Calculated properties

## LaPdNiSb2 in #129, neutral Sb-on-Pd antisite defect (Sb_Pd), 30 atoms/cell
DFT-r2SCAN results
mean outward shift of the defect site's first shell of neighbours: 0.281 Å
largest shift of a host atom: 0.290 Å

## Zr2PdZn2 in P4/mbm, neutral Zn-on-Pd antisite, 30-atom cell, from the pure elements
PET-OMAD-S (machine-learned potential) results
formation energy: 0.65 eV

## Ta2W5 in #166
DFT (LDA) results
computed band gap: 0.00 eV

## HfSnSSe3 in #6, two-dimensional (2D) nanosheet, thickness 1 layer
HSE06+D3(BJ) results
computed smallest direct gap: 1.361 eV

## (001)-oriented Ni4CuSe8 surface in #216, 4.9 Å thick layer
DFT (LDA) results
remark: doubtful: it includes the strain energy of another functional's geometry
surface energy: 0.54 J/m2

## Sr2Pd3AlSi4 in #21, Pt replacing Pd (Pt_Pd) (5-fold site), 1 in every 9 substituted
MVS results
density of states within about 0.4 eV of the Fermi level: 0.344 states/eV per atom

## Sr2AuBi in Fm-3m, (110) surface, 13.9 Å film
DFT-PBEsol results
ionization energy: 3.15 eV

## Cs4TeSe5 in Cm
mBJ results
hole mass (harmonic mean over directions): 3.635 m_e

## YCo2Ga2 in I4/mmm, (100) surface, 8.0 Å film
DFT (LDA) results
density of states within about 0.2 eV of the Fermi level: 1.134 states/eV per atom

## Ag2VAsO6 in P-1
DFT-r2SCAN results
lattice constant a: 6.378 Å
lattice constant b: 6.425 Å
lattice constant c: 7.101 Å

## Cr3Si-type Mo3Al, Cr replacing Al (Cr_Al), 1 in every 8 substituted
DFT-r2SCAN results
substitution energy: 2.01 eV

## TaW6 in R-3, (10-10) surface, 3.4 Å film
DFT-PBEsol results
work function: 4.70 eV